DFT results

Compound, Space group, Functional, Remark, Result
Th₄GeTe₄, No. 12, r2SCAN+rVV10, -, states at the Fermi level per eV per atom of its element (Th 6d) 0.59; states at the Fermi level per eV per atom of its element (Th 5f) 0.24; states at the Fermi level per eV per atom of its element (Ge 4s) 0.002; states at the Fermi level per eV per atom of its element (Ge 4p) 0.054; states at the Fermi level per eV per atom of its element (Te 5s) 0.003; states at the Fermi level per eV per atom of its element (Te 5p) 0.062
Y₄NiIn, No. 216, r2SCAN meta-GGA, -, volume 26.2 Å³ per atom
Sc6In3Ga, P21/m, r2SCAN meta-GGA, -, volume 22.1 Å³ per atom
alpha-Fe₆Ga₅, -, r2SCAN meta-GGA, -, nearest neighbours (Fe–Ga) 2.47 Å
manganese chromate (MnCrO₄), No. 12, HSE06 hybrid DFT, -, calculated least direct gap 2.32 eV
TiSnBi, No. 70, r2SCAN meta-GGA, -, "electrons per atom (filled shells, Ti 3d) 3.0; band centre from the Fermi level (filled shells, Ti 3d) -1.33 eV; electrons per atom (filled shells, Sn 5s) 1.6; band centre from the Fermi level (filled shells, Sn 5s) -7.06 eV; electrons per atom (filled shells, Sn 5p) 2.7; band centre from the Fermi level (filled shells, Sn 5p) -2.63 eV"
Li3SmY2Se6, C2/m, HSE06 hybrid DFT, 4f levels left out, calculated least direct gap 2.90 eV
Rb₂LiGdF₆, No. 225, r2SCAN meta-GGA, -, formation energy -3.55 eV per atom